## a-Sn₆Te₇₄Se₂₀ (at.%)
r2SCAN with HSE06's shift results
remark: a learned potential made the glass
optical constant n at 1550 nm: 4.648

## amorphous As16Ge11Te73
r2SCAN with HSE06's shift results
remark: a learned potential made the glass
optical constant n at 1550 nm: 4.570

## a-Sb₄₀Se₄₇S₁₃ (at.%)
r2SCAN with HSE06's shift results
remark: a learned potential made the glass
optical constant n at 1550 nm: 3.222

## a-Se₈₀As₂₀
r2SCAN with HSE06's shift results
remark: a learned potential made the glass
optical constant n at 1550 nm: 2.728

## a-As₅Se₉₅ (at.%)
r2SCAN with HSE06's shift results
remark: a learned potential made the glass
optical constant n at 1550 nm: 2.700

## a-Ge₃₉As₃₁Se₃₀ (at.%)
r2SCAN with HSE06's shift results
remark: a learned potential made the glass
optical constant n at 1550 nm: 3.954

## amorphous Sb52Te48
r2SCAN with HSE06's shift results
remark: a learned potential made the glass
optical constant n at 1550 nm: 5.627

## a-Ge₃₂As₁₄Se₅₄ (at.%)
r2SCAN with HSE06's shift results
remark: a learned potential made the glass
optical constant n at 1550 nm: 2.874

## a-Ge₄₂Te₂₉Se₂₉ (at.%)
r2SCAN with HSE06's shift results
remark: a learned potential made the glass
optical constant n at 1550 nm: 3.727

## a-Ga₁₇Te₇₇Se₆ (at.%)
r2SCAN with HSE06's shift results
remark: a learned potential made the glass
optical constant n at 1550 nm: 4.244

## a-Ge₅₀Si₁₇Se₃₃ (at.%)
r2SCAN with HSE06's shift results
remark: a learned potential made the glass
optical constant n at 1550 nm: 3.804

## a-Si₆Te₂₁Se₇₃ (at.%)
r2SCAN with HSE06's shift results
remark: a learned potential made the glass
optical constant n at 1550 nm: 3.143

## a-Ge₅Te₇₈S₁₇ (at.%)
r2SCAN with HSE06's shift results
remark: a learned potential made the glass
optical constant n at 1550 nm: 4.539

## a-In₅Si₂₁Te₅₂Se₂₂ (at.%)
r2SCAN with HSE06's shift results
remark: a learned potential made the glass
optical constant n at 1550 nm: 2.943

## a-Ge₄₃Te₃₈Se₁₉ (at.%)
r2SCAN with HSE06's shift results
remark: a learned potential made the glass
optical constant n at 1550 nm: 4.071

## amorphous Ge27Sb23In20Se30
r2SCAN with HSE06's shift results
remark: a learned potential made the glass
optical constant n at 1550 nm: 4.893